{"compound": "Al2SeSCl2", "space_group": "Pm, #6", "method": "r²SCAN+D3(BJ)", "B_0 [GPa]": 27}
{"compound": "SnC7", "space_group": "P-43m", "method": "DFT (PBEsol)", "B_0 [GPa]": 283}
{"compound": "Ba2SrCaO4", "space_group": "P4/mmm", "method": "HSE06 hybrid DFT", "B_0 [GPa]": 86}
{"compound": "CsKRb2Ca4As4", "space_group": "I4mm, #107", "method": "PET-OMAD-S (machine-learned potential)", "B_0 [GPa]": 22}